Computed values

1. gas-phase reaction Si(OCH3)3(CH2CH2CH3) + SiH(OSiH3)3 → Si(OCH3)2(CH2CH2CH3)(Si(OSiH3)3) + CH3OH, second reactant: a molecular model of a hydride; surface modeled: silica: r2SCAN-D4//ωB97X-D3(BJ) (remark: not checked against measurements) reaction enthalpy at 298 K 131.8 kJ/mol
2. gas-phase ligand exchange Ir(acac)(CO)2 + SiH(CH3)3 → IrH(CO)2 + Si(CH3)3(OC(CH3)(CHC(CH3)(O))), acac: acetylacetonate: r2SCAN-D4//ωB97X-D3(BJ) (remark: not checked against measurements) reaction enthalpy at 298 K 145.3 kJ/mol
3. gas-phase reaction As(NiPr2)3 → As(NHiPr)(NiPr2)2 + propene: PBE0-D3(BJ) (remark: not checked against measurements) reaction enthalpy at 298 K 50.4 kJ/mol, reaction entropy at 298 K and 1 bar 211 J/(mol K)
4. the gas-phase reaction LaF3 + H2O → LaF2(OH) + HF: PBE0-D3(BJ) (remark: not checked against measurements) reaction enthalpy at 298 K 61.4 kJ/mol, reaction entropy at 298 K and 1 bar 6 J/(mol K)
5. gas-phase reaction SiI3OC(CH3)(CHC(CH3)(O)) → SiIOC(CH3)(CHC(CH3)(O)) + I2: r2SCAN+rVV10//PBE0-D3(BJ) (remark: not checked against measurements) reaction enthalpy at 298 K 199.3 kJ/mol
6. gas-phase reaction AlF3 + H2O → AlF2(OH) + HF: PBE0-D3(BJ) (remark: not checked against measurements) reaction enthalpy at 298 K 36.8 kJ/mol, reaction entropy at 298 K and 1 bar 7 J/(mol K)
7. bimolecular gas-phase exchange SiHCl$_{3}$ + AlI$_{3}$ → SiCl$_{3}$I + AlHI$_{2}$: CCSD(T)//ωB97X-D3(BJ) (remark: not checked against measurements) reaction enthalpy at 298 K 75.0 kJ/mol
8. bimolecular gas-phase exchange PtCl2(CO)2 + BH3 → PtHCl(CO)2 + BH2Cl: ωB97M-V//ωB97X-D3(BJ) (remark: not checked against measurements) reaction enthalpy at 298 K -80.7 kJ/mol, Gibbs energy of reaction at 100 °C and 1 bar -91.1 kJ/mol, Gibbs energy of reaction at 200 °C and 1 bar -93.9 kJ/mol, Gibbs energy of reaction at 300 °C and 1 bar -96.7 kJ/mol, Gibbs energy of reaction at 400 °C and 1 bar -99.4 kJ/mol
9. gas-phase reaction Si(CH3)3(OC(CH3)(CHC(CH3)(O))) → Si(CH3)(OC(CH3)(CHC(CH3)(O))) + C2H6: ωB97M-V//PBE0-D3(BJ) (remark: not checked against measurements) reaction enthalpy at 298 K 137.5 kJ/mol
10. oxo-transfer reaction WOF$_{4}$ + CO → WF$_{4}$ + CO$_{2}$ in the gas phase: CCSD(T)//ωB97X-D3(BJ) (remark: the same calculation in ωB97M-V missed its lab check on transition metals' reaction enthalpies) reaction enthalpy at 298 K 174.6 kJ/mol
11. oxidative addition reaction Ru(dmbd)(CO)$_{2}$ + CH$_{3}$CH$_{2}$I → Ru(C$_{2}$H$_{5}$)(dmbd)I(CO)$_{2}$ in the gas phase, dmbd: 2,3-dimethylbutadiene: PBE0-D3(BJ)//ωB97X-D3(BJ) (remark: the same calculation in ωB97M-V missed its lab check on transition metals' reaction enthalpies) reaction enthalpy at 298 K -87.7 kJ/mol
12. gas-phase reaction CH2CHOH → CH2CHO + H: ωB97M-V//PBE0-D3(BJ) (remark: not checked against measurements) reaction enthalpy at 298 K 354.5 kJ/mol
13. gas-phase reaction GaH3 + H2S → GaH2(SH) + H2: CCSD(T)//PBE0-D3(BJ) (remark: not checked against measurements) reaction enthalpy at 298 K -86.6 kJ/mol
14. the gas-phase protolysis Rh(CH2CHCH2)(CO)2 + HI → RhI(CO)2 + CH3CHCH2: PBE0-D3(BJ)//ωB97X-D3(BJ) (remark: the same calculation in ωB97M-V missed its lab check on transition metals' reaction enthalpies) reaction enthalpy at 298 K -3.0 kJ/mol
15. gas-phase oxidative addition CoCp(CO) + CH4 → CoH(CH3)Cp(CO): PBE0-D3(BJ)//ωB97X-D3(BJ) (remark: the same calculation in ωB97M-V missed its lab check on transition metals' reaction enthalpies; a species has a lower, rearranged form; a species is a high-lying singlet, not what would really form) reaction enthalpy at 298 K 65.0 kJ/mol
16. gas-phase reaction ZrF4 + H2O → ZrF3(OH) + HF: ωB97M-V//PBE0-D3(BJ) (remark: not checked against measurements) reaction enthalpy at 298 K 42.1 kJ/mol, Gibbs energy of reaction at 298 K and 1 bar 38 kJ/mol, Gibbs energy of reaction at 500 K and 1 bar 35 kJ/mol, Gibbs energy of reaction at 700 K and 1 bar 31 kJ/mol